Calculated properties

Q: What does HSE06 ΔSCF on r2SCAN+rVV10 geometries give for a surface C atom (bonded to 3 H, and to C of the adsorbate; 1.3 Å below the adsorbate-free surface's top heavy atom) beside reacted trifluoroacetylacetone (enol) (turned into C6H8F3O2 (with CH3 from the slab, on Si)) on α-cristobalite SiO2(101) with 2.4 OSiMe3 and 2.4 OH per nm² (coverage 0.61 per nm²) (remark: its lab check passed, but had no case like this; one of several forms of this termination; other products may be lower)?
A: The C 1s BE (vs. E_vac of the adsorbate-free surface, one-point calibration to experiment) is 289.40 eV.

Task: estimate the HSE06 ΔSCF on r2SCAN+rVV10 geometries result for a C atom (bonded to 3 H and Al) of intact adsorbed AlMe2Cl on bare monoclinic ZrO2(-111) (coverage 0.75 per nm²) (remark: its lab check passed, but had no case like this).
Answer: C 1s BE (vs. E_vac of the adsorbate-free surface, one-point calibration to experiment) 288.35 eV